Simulation summary

α-quartz SiO2 (space group P3221), Re on Si's site, net spin 2 μB at charge +1 and 1 μB at charge 0 | r²SCAN (remark: such values missed their lab check) | E_rel (q = +1, from the q = 0 geometry) 1.30 eV | S (q = +1, from the q = 0 geometry) 48 | energy of the effective phonon mode at charge +1, 1D configuration coordinate for the +1/0 transition 21 meV | E_rel (q = 0, from the q = +1 geometry) 1.52 eV | S (q = 0, from the q = +1 geometry) 45 | energy of the effective phonon mode at charge 0, 1D configuration coordinate for the +1/0 transition 28 meV
monoclinic hafnium oxide (space group P2_1/c), La_Hf, net magnetization 2 μB (q = +1), 1 μB (q = 0) | HISS (remark: the same atoms are lower as another defect; from an extrapolated curve; such values missed their lab check) | E_rel (q = +1, from the q = 0 geometry) 1.27 eV | S (q = +1, from the q = 0 geometry) 34
β-silicon nitride, Ge_N, N site type: 3 × Si at mean 1.73 Å, spin polarization 0 μB at q = +3 and 1 μB at q = +2, metastable minimum used for q = +3 | HISS (remark: a lower electronic state was found; one charge is never the lowest (negative U); such values missed their lab check) | E_rel (q = +3, from the q = +2 geometry) 1.42 eV | E_rel (q = +2, from the q = +3 geometry) 1.95 eV
Si (silicon), (V_Si–Zn_Si) defect complex, net magnetization 0 μB (q = 0), 1 μB (q = -1) | HSE (remark: it has rearranged away from the named sites; such values missed their lab check) | E_rel (q = 0, from the q = -1 geometry) 0.04 eV | S (q = 0, from the q = -1 geometry) 1.9 | energy of the effective phonon mode at charge 0, 1D configuration coordinate for the 0/-1 transition 22 meV | E_rel (q = -1, from the q = 0 geometry) 0.04 eV | S (q = -1, from the q = 0 geometry) 1.8 | energy of the effective phonon mode at charge -1, 1D configuration coordinate for the 0/-1 transition 21 meV
4H-silicon carbide (space group P6_3mc), (V_C–V_C) defect complex, kk configuration on C sites, total magnetic moment 1 μ_B for q = -1 and 0 μ_B for q = -2 | HISS (remark: such values missed their lab check) | E_rel (q = -1, from the q = -2 geometry) 0.54 eV | S (q = -1, from the q = -2 geometry) 17 | energy of the effective phonon mode at charge -1, 1D configuration coordinate for the -1/-2 transition 28 meV | E_rel (q = -2, from the q = -1 geometry) 0.46 eV | S (q = -2, from the q = -1 geometry) 11 | energy of the effective phonon mode at charge -2, 1D configuration coordinate for the -1/-2 transition 35 meV